Calculated properties

Task: estimate the rev-vdW-DF2 result for the band of the Hf-N stretch of N bonded to two C and Hf (mixed with the rock of CH3 bonded to C; the highest in wavenumber of 3 such; one mode per cell) at the reacting site after the step O-H* + Hf(NEtMe)4 → O-Hf(NEtMe)3* + HNEtMe on α-cristobalite SiO2(101) slab bearing 4.9 single silanols (≡Si-OH) per square nanometer of surface (1.6 nm² cell) (remark: such values missed their lab check in r2SCAN+rVV10; the product may have lower forms).
Answer: harmonic wavenumber 562 cm-1